Simulation summary

HSE12 predicts that the orthorhombic Mo5 Nb6 Rh1(001) surface [Immm] (20.3 Å thin film) has a work function of 4.64 eV.
DFT-HSE06 gives the point defect Va_Zr⁰ in orthorhombic Cs2 Se3 Zr1 [Cmcm] (24 atoms per supercell) a calculated widest gap near the Fermi level of 1.354 eV and a calculated gap between filled and empty levels of 1.354 eV.
r2SCAN+SOC predicts that the point defect Va_Au⁰ (next to 3 In and 6 Sc) in hexagonal Au1 In1 Sc1 [P-62m] (27 atoms per supercell, pure elements as reference) (remark: doubtful: it includes the strain energy of another functional's geometry) has a formation energy of 2.39 eV.
DFT-PBEsol gives the monoclinic Bi1 O4 Y1(010) surface [C2/c] (11.0 Å thin film) a calculated band gap of 0.94 eV.
CHGNet 0.3.0 (machine-learned potential) gives BaPbUCoO6 [F-43m] (remark: doubtful: the cell and its end members may not have kept one structure) an energy of mixing from Ba2UCoO6 and Pb2UCoO6 in the Fm-3m structure of -2.665 meV/atom.
MS-PBEl predicts that the rhombohedral Pt1 Ru1(11-20) surface [R-3m] (5.4 Å thin film) (remark: doubtful: it includes the strain energy of another functional's geometry) has a surface energy of 2.57 J/m2.
TASK gives the point defect Va_La⁰ in tetragonal La1 P2 Rh2 [P4/nmm] (40 atoms per supercell) a density of states within about 0.4 eV of the Fermi level of 0.512 states/eV per atom.
DFT-HSE06 gives the point defect Va_Zn⁰ (5-fold site) in tetragonal Al1 Ca2 Cu4 Zn3 [P-4m2] (30 atoms per supercell, pure elements as reference) (remark: doubtful: it includes the strain energy of another functional's geometry) a formation energy of 0.63 eV.
PBEsol+DMFT gives trigonal S2 Se2 V1 W1 [P3m1] a largest lasting moment of a d shell in the paramagnet of 0.538 μB and a largest instantaneous moment of a d shell of 1.842 μB.
MACE-MPA-0 (machine-learned potential) predicts that the point defect Li_i⁰ in trigonal I6 Mn1 Sb1 Tl1 [P312] (27 atoms per supercell, pure elements as reference) has a formation energy of -1.59 eV.
DFT-r2SCAN gives a (100)-oriented surface of orthorhombic hafnium dioxide (HfO2) [Pmn21] (5.1 Å thin film) a calculated band gap of 3.15 eV. Experiment gives bulk HfO2 (amorphous) a band gap of 5.7 eV (electron energy loss spectroscopy).
MACE-MPA-0 (machine-learned potential) predicts that the point defect Ga_In⁰ (site 1 of 2) in tetragonal As1 Ga1 In2 Sb2 [P-4m2] (24 atoms per supercell, pure elements as reference) has a formation energy of -0.07 eV.
r2SCAN+D3(BJ) predicts that a 2D form of monoclinic Hf1 Se2 Te2 Zr1 [Pm] (1 layer thick) has an electron affinity of 4.84 eV.
DFT-r2SCAN gives the point defect Zr_Nb in rhombohedral Mo7 Nb1 [R-3m] (site fraction 1/4) a substitution energy of 0.30 eV.
DFT-HSE06 gives the point defect Al_i⁰ in orthorhombic Hf1 Pd1 Si1 [Pnma] (24 atoms per supercell) a calculated gap between filled and empty levels of 0.000 eV.
SG4 predicts that the point defect Sn_Si (next to 3 Pd, 1 Si and 5 Ti) in monoclinic Pd1 Si2 Ti2 [C2/m] (site fraction 1/12) has a density of states within about 0.4 eV of the Fermi level of 0.627 states/eV per atom.
DFT-PBEsol gives the tetragonal Cu8 Pt1(001) surface [I4/mmm] (7.3 Å thin film) a work function of 4.76 eV.
r2SCAN+D3(BJ) predicts that a 2D form of monoclinic S4 Se2 Sn3 [C2/m] (2 ML) has an electron affinity of 5.19 eV.
DFT-HSE06 gives a neutral Te-on-Se antisite in LaAgSeTe [P21/c] (32-atom cell) a largest shift of a host atom of 0.144 Å.
DFT-r2SCAN gives tetragonal O2 Sc2 Sn1 [I4/mmm] an elastic constant C33 of 127.1 GPa, an elastic constant C44 of 11.22 GPa and a Poisson's ratio (Hill average) of 0.326.
DFT-r2SCAN predicts that the point defect Mn_Cu in monoclinic Cu2 S2 Se2 Si1 Zn1 [C2] (site fraction 1/8) (remark: doubtful: the moment doesn't fit the electron count, so bands are partly filled on this k-mesh) has a net spin moment of the cell of 4.11 μB and a largest spin moment on one atom of 3.780 μB.
DFT-r2SCAN gives tetragonal Pb3 S2 Se2 Sn1 [P4/mmm] a formation energy of -0.59 eV/atom.
rVV10 predicts that a sheet of MnC2O6 [R-3] (2 layers) has a hole mass (harmonic mean over directions) of 1.374 m_e and a largest spin moment on one atom of 2.570 μB.
HSEsol gives triclinic Ag2 Al1 Ga1 S1 Se3 [P1] a median energy of the optical transitions of 6.177 eV.
HSE12 gives Ca2RhNi3Sb4 [P-4m2] a density of states within about 0.4 eV of the Fermi level of 0.394 states/eV per atom.
DFT-HSE06 predicts that Sb substituting for Mg in MgSiO3 post-perovskite [Cmcm] (1 in 12) has a calculated widest gap near the Fermi level of 2.831 eV, a calculated gap between filled and empty levels of 1.935 eV, a net spin moment of the cell of 1 μB and a largest spin moment on one atom of 0.197 μB. In the lab, undoped MgSiO3 (enstatite, Pbca) shows a band gap of 8.8 eV (300 K, normal-incidence specular reflectance).
r2SCAN+D3(BJ)-ATM+SOC predicts that the (001) surface of Mg5Rh4Ga2 [P-1] (22.4 Å film) has a density of states within about 0.2 eV of the Fermi level of 0.315 states/eV per atom.
GAM predicts that the orthorhombic Nb1 Pt3 Ti2(001) surface [Imma] (17.7 Å thin film) has a density of states within about 0.2 eV of the Fermi level of 1.103 states/eV per atom and a largest spin moment on one atom of 0.000 μB.
DFT-r2SCAN predicts that the point defect Va_P⁰ (4-fold site) in tetragonal Cd4 Cs1 P3 [P4/mmm] (32 atoms per supercell, pure elements as reference) (remark: doubtful) has a formation energy of 1.65 eV.
DFT-r2SCAN gives a neutral La vacancy (next to 6 S) in La3SeS2 [P-3m1] (24-atom cell) a density of states within about 0.4 eV of the Fermi level of 0.500 states/eV per atom.
EV93 gives SrScCuSeTe2 [Cmcm] a calculated widest gap near the Fermi level of 0.380 eV and a calculated gap between filled and empty levels of 0.380 eV.
DFT-PBEsol gives a neutral Cl vacancy (site 1 of 3) in TlZnCl3 [Cc] (30-atom cell, from the pure elements) a formation energy of 3.29 eV.